crystal	theory	min. ΔEex with the 2nd layer [eV]	activation energy for O + H [eV]	Ea(OH + H) [eV]	log10 of the surface cleaning time in seconds
Os/Ru(0001) surface (T = 85 °C, p = 100 Pa)	PBE	-0.23	1.56	0.84	8.37